{"compound": "monoclinic ordered Hf0.2Zr0.8S2", "space_group": "C2/m, monoclinic", "method": "r²SCAN+rVV10", "formation energy [eV/atom]": -1.88}